Simulation summary

- BaSe6 in C2/c: SOGGA density of electronic states g(E) within roughly 0.4 eV on either side of the Fermi level 0.253 states/eV per atom
- BaMoAsO6 in P-31m: OFR2 density of electronic states g(E) within roughly 0.4 eV on either side of the Fermi level 0.226 states/eV per atom, degree of spin polarisation around EF 81.77 %, maximum atom-resolved spin moment 0.845 Bohr magnetons
- Fe7Pd9 in I4/mmm, -0.5% biaxial strain in the (110) plane: HSE06 (remark: not the ground state) density of electronic states g(E) within roughly 0.4 eV on either side of the Fermi level 0.196 states/eV per atom, degree of spin polarisation around EF 9.43 %, maximum atom-resolved spin moment 3.543 Bohr magnetons
- Ni9Fe2Si in P4/mmm, no. 123: rVV10 density of electronic states g(E) within roughly 0.4 eV on either side of the Fermi level 0.878 states/eV per atom, degree of spin polarisation around EF -43.83 %, maximum atom-resolved spin moment 2.924 Bohr magnetons, E_MCA (positive: easy axis, negative: easy plane) 0.016 meV/atom, magnetocrystalline anisotropy constant K (K > 0 for an easy axis) 0.229 MJ/m³, orbital moment m_orb of the most strongly magnetic element 0.066 Bohr magnetons
- Zn8Ag2AuCu3 in Pm, no. 6, at 5 GPa: r²SCAN (remark: doubtful: the cells may differ in a second way, such as a distortion that only some of them made, so their differences needn't come from the stated change) density of electronic states g(E) within roughly 0.4 eV on either side of the Fermi level 0.257 states/eV per atom
- AgZrSb in Pnma, no. 62: HSE06 density of electronic states g(E) within roughly 0.4 eV on either side of the Fermi level 0.314 states/eV per atom
- Cu2ZnSnS3Se in Cc: v2-sregTM density of electronic states g(E) within roughly 0.4 eV on either side of the Fermi level 0.296 states/eV per atom
- NbAs2 in Pa-3, no. 205: MS2 density of electronic states g(E) within roughly 0.4 eV on either side of the Fermi level 1.252 states/eV per atom
- Sn3In5AuCu3 in Cm, no. 8: PBEsol density of electronic states g(E) within roughly 0.4 eV on either side of the Fermi level 0.339 states/eV per atom
- ZrSeTe in P2/m, no. 10: LDA density of electronic states g(E) within roughly 0.4 eV on either side of the Fermi level 0.243 states/eV per atom
- Hf6SiAs2 in P3, no. 143: PBEsol density of electronic states g(E) within roughly 0.4 eV on either side of the Fermi level 0.457 states/eV per atom
- SnGa2NiAg2La3 in Ima2, no. 46: HSE06 density of electronic states g(E) within roughly 0.4 eV on either side of the Fermi level 0.518 states/eV per atom
- Pd2CeCaAs2 in Pmma, no. 51, -2.4% uniaxial strain along [001]: OFR2 density of electronic states g(E) within roughly 0.4 eV on either side of the Fermi level 0.685 states/eV per atom, degree of spin polarisation around EF 51.55 %, maximum atom-resolved spin moment 0.611 Bohr magnetons
- PtNiNb in Pma2, no. 28: HSE06 density of electronic states g(E) within roughly 0.4 eV on either side of the Fermi level 0.582 states/eV per atom, degree of spin polarisation around EF 12.00 %, maximum atom-resolved spin moment 0.870 Bohr magnetons
- VZr3Se8 in R-3m, no. 166: r²SCAN+rVV10 density of electronic states g(E) within roughly 0.4 eV on either side of the Fermi level 0.320 states/eV per atom, degree of spin polarisation around EF 65.97 %, maximum atom-resolved spin moment 1.469 Bohr magnetons
- Pt12Rh2Ir in I4/m, no. 87: vdW-DF3-opt2 density of electronic states g(E) within roughly 0.4 eV on either side of the Fermi level 1.548 states/eV per atom
- W3NbS7Se in P3m1, no. 156: GFN1-xTB (tight binding) (remark: doubtful: it relaxed to a cell whose proportions differ from the given one's by over 8%) density of electronic states g(E) within roughly 0.4 eV on either side of the Fermi level 0.333 states/eV per atom
- PbSi7C3Ge5 in R3m, no. 160, at 8 GPa: HSE12 density of electronic states g(E) within roughly 0.4 eV on either side of the Fermi level 0.045 states/eV per atom
- Mn2LaSi2C in P4/mmm, no. 123, no spin: r²SCAN density of electronic states g(E) within roughly 0.4 eV on either side of the Fermi level 0.678 states/eV per atom
- Co8Ru4W2MoNb in I4mm, no. 107, at 5 GPa: v2-sregTM density of electronic states g(E) within roughly 0.4 eV on either side of the Fermi level 0.801 states/eV per atom
- SnGa5Ba5 in P-6m2, no. 187, -1.2% biaxial strain in the (0001) plane: PBEsol density of electronic states g(E) within roughly 0.4 eV on either side of the Fermi level 0.461 states/eV per atom, E_strain 1.523 meV/atom, half-trace of the in-plane stress tensor (compression negative) -0.619 GPa
- Ta4TiHf3Si4 in Amm2, no. 38, -1% uniaxial strain along [010]: PBEsol density of electronic states g(E) within roughly 0.4 eV on either side of the Fermi level 0.502 states/eV per atom, E_strain 1.961 meV/atom, uniaxial stress (+ tensile, − compressive) -3.631 GPa
- CoCaGe in Pnma, no. 62, at 6 GPa: LDA density of electronic states g(E) within roughly 0.4 eV on either side of the Fermi level 0.721 states/eV per atom
- Pt3SnTe8 in P-3m1, no. 164, +2% biaxial strain in the (0001) plane: rev-vdW-DF2 density of electronic states g(E) within roughly 0.4 eV on either side of the Fermi level 0.412 states/eV per atom, E_strain 8.089 meV/atom, half-trace of the in-plane stress tensor (compression negative) 2.386 GPa